DFT results

formula, case, method, product-state length of the newly formed P–Ge bond [Å], product-state length of the newly formed Cl–Ge bond [Å]
bare Ge(100) in the p(2×2) buckled-dimer reconstruction, "reaction PCl3 → PCl2* + Cl*, lateral cell area: 1.28 nm²", r²SCAN+rVV10, 2.37, 2.21